[DFT-HSE06] orthorhombic ordered Rb0.8K0.2I in Immm, neutral interstitial K (K_i), relative to the pure elements, supercell of 30 atoms (remark: doubtful: it includes the strain energy of another functional's geometry): formation enthalpy = 1.93 eV
[DFT-HSE06] Cr4GeSe8 in F-43m, neutral Se-on-Cr antisite, 26-atom cell, from the pure elements (remark: doubtful: it includes the strain energy of another functional's geometry): formation enthalpy = 3.01 eV
[MACE-MPA-0 (machine-learned potential)] monoclinic BiGaO3 in P2_1/c, neutral missing Ga atom (VGa), relative to the pure elements, supercell of 40 atoms: formation enthalpy = 6.68 eV
[DFT-HSE06] AgCuAl4 in P3m1, neutral Ag-on-Al antisite (site 4 of 4), 24-atom cell, from the pure elements (remark: doubtful: it includes the strain energy of another functional's geometry): formation enthalpy = 0.20 eV
[r2SCAN+rVV10] cubic LuNi4Cd in F-43m, neutral Ni-on-Cd antisite (NiCd), relative to the pure elements, supercell of 24 atoms: formation enthalpy = 0.96 eV
[DFT-PBEsol] monoclinic TiSbTe in C2/m, neutral Sb-on-Ti antisite (SbTi), relative to the pure elements, supercell of 30 atoms: formation enthalpy = 3.38 eV
[DFT-r2SCAN] EuCd11 in I41/amd, neutral Cd interstitial, 24-atom cell, Cd-rich (remark: doubtful: it includes the strain energy of another functional's geometry): formation enthalpy = 2.04 eV
[rev-vdW-DF2] rhombohedral MgSnIn4Se8 in R3m, neutral Sn-on-Se antisite (SnSe) (next to 3 In and 1 Mg), relative to the pure elements, supercell of 28 atoms (remark: doubtful: it includes the strain energy of another functional's geometry): formation enthalpy = 2.32 eV
[r2SCAN-L] K3TiNb2O9 in P-3m1, neutral Nb vacancy, 30-atom cell, from the pure elements (remark: doubtful: it includes the strain energy of another functional's geometry): formation enthalpy = 17.25 eV
[DFT (LDA)] CaRu6P4 in P-6m2, neutral Ru vacancy (4-fold site), 33-atom cell, from the pure elements (remark: doubtful: it includes the strain energy of another functional's geometry): formation enthalpy = 1.15 eV
[DFT-PBEsol] tetragonal Ta4NiAl in P4/mcc, neutral missing Ta atom (VTa), relative to the pure elements, supercell of 24 atoms: formation enthalpy = 3.60 eV
[MACE-MPA-0 (machine-learned potential)] tetragonal Ti2Ru3Ni2Al3 in P4mm, neutral missing Ti atom (VTi) (next to 1 Al, 8 Ru and 5 Ti), relative to the pure elements, supercell of 40 atoms: formation enthalpy = 3.44 eV
[r2SCAN+SOC] Ga6P5Sb in Cm, neutral Ga-on-P antisite (site 3 of 3), 36-atom cell, from the pure elements (remark: doubtful: it includes the strain energy of another functional's geometry): formation enthalpy = 1.72 eV
[rMS-RPBEl] tetragonal Ag2CuSiS4 in I-4, neutral missing Ag atom (VAg) (site 1 of 2), relative to the pure elements, supercell of 32 atoms (remark: doubtful: it includes the strain energy of another functional's geometry): formation enthalpy = 0.65 eV
[DFT (LDA)] LiSrP in P63/mmc, neutral P vacancy, 24-atom cell, from the pure elements (remark: doubtful): formation enthalpy = 4.40 eV
[DFT-r2SCAN] ScCoSn4 in Fmmm, neutral H interstitial, 24-atom cell, from the pure elements: formation enthalpy = 0.30 eV